## alpha-PbO2 (space group Pbcn), +2% biaxial strain in the (100) plane, other dimensions held
DFT-PBEsol results
average nearest-neighbor distance ⟨dNN⟩: 2.173 Å
shortest Pb–neighbor distance in the first coordination shell: 2.173 Å
distance from Pb to its farthest first-shell neighbor: 2.252 Å